Simulation summary

As₂GeSc₆Se₃ in C2/m | r²SCAN | energy of formation: -1.66 eV/atom
RbMnThSe3 in Cmcm | r2SCAN+rVV10 | energy of formation: -1.53 eV/atom
PdS₁₀Ti₅ in P1̄ | r²SCAN | energy of formation: -1.43 eV/atom
Br₅LiTh in C2/c | r2SCAN+rVV10 | energy of formation: -1.81 eV/atom
As₄Ba₃Cu₂ in C2/m | r2SCAN+rVV10 | energy of formation: -0.94 eV/atom
Co₂NbSc₂ in Immm | r²SCAN | energy of formation: -0.11 eV/atom
K₄Se₄Sn in Pnma | r2SCAN+rVV10 | energy of formation: -1.21 eV/atom
AlGa₂La₈ in C2/m | r²SCAN | energy of formation: -0.28 eV/atom
In₅Ru₂Y₄ in P2/m | r²SCAN | energy of formation: -0.48 eV/atom
CaSc₃ in P6̄m2 | r²SCAN | energy of formation: 0.12 eV/atom
Ti2VIr in Ama2 | r²SCAN | energy of formation: -0.59 eV/atom
CuIn₃Sc₆ in P2₁/m | r²SCAN | energy of formation: -0.38 eV/atom
B₂Nb₂Ru₅Zr in Cmmm | r²SCAN | energy of formation: -0.61 eV/atom
C₄GdMo₄ in I4/m | r²SCAN | energy of formation: -0.26 eV/atom
AuBa₃Sr in Pm3̄m | r²SCAN | energy of formation: -0.33 eV/atom
CmPSe₄ in P1̄ | r2SCAN+rVV10 | energy of formation: -0.93 eV/atom
C10H20CdN10O10 in P-1 | r2SCAN+rVV10 | energy of formation: -0.55 eV/atom
Br₆CoRb₄ in Cc | r2SCAN+U+rVV10 | energy of formation: -1.60 eV/atom
Ag2CuCdCl6 in P1 | r2SCAN+U | energy of formation: -0.84 eV/atom
CsNaP₂Pt in Cmcm | r2SCAN+rVV10 | energy of formation: -0.64 eV/atom
ClCrO₄Tc in P1̄ | r2SCAN+U | energy of formation: -1.68 eV/atom
Cl₄HV in C2/c | r2SCAN+U+rVV10 | energy of formation: -1.14 eV/atom
VSb2 in C2/m | r²SCAN | energy of formation: -0.10 eV/atom
GaIn₄Mg₂ in P1 | r²SCAN | energy of formation: -0.04 eV/atom
Ag₃Pd₄Sc in I4/mmm | r²SCAN | energy of formation: -0.41 eV/atom
GePZn in C2/m | r²SCAN | energy of formation: -0.14 eV/atom
CrIr₁₂Ru₃ in P4/mmm | r²SCAN | energy of formation: -0.09 eV/atom
YNi4ZnGa2 in R-3m | r²SCAN | energy of formation: -0.40 eV/atom
AmBa₂CuO₆ in I4/m | r2SCAN+U | energy of formation: -2.44 eV/atom
C21H14N2OS in P-1 | r2SCAN+rVV10 | energy of formation: 0.00 eV/atom
AgCl₅PuRb in C2/c | r2SCAN+U | energy of formation: -1.93 eV/atom
CaAgAl in P-62m | r²SCAN | energy of formation: -0.31 eV/atom